{"compound": "CH2CO adsorbed on Mo(321)", "method": "RPBE//rev-vdW-DF2", "remark": "the same calculation in rev-vdW-DF2 missed its lab check on binding energies", "harmonic free energy of adsorption at 10 Pa (200 °C) [eV]": -0.60, "harmonic free energy of adsorption at 10 Pa (300 °C) [eV]": -0.32, "harmonic free energy of adsorption at 10 Pa (400 °C) [eV]": -0.04}
{"compound": "CH2NH adsorbed on Ru(0001)", "method": "r2SCAN+rVV10//rev-vdW-DF2", "remark": "the same calculation in rev-vdW-DF2 missed its lab check on binding energies", "harmonic free energy of adsorption at 10 Pa (200 °C) [eV]": -0.81, "harmonic free energy of adsorption at 10 Pa (300 °C) [eV]": -0.54, "harmonic free energy of adsorption at 10 Pa (400 °C) [eV]": -0.27}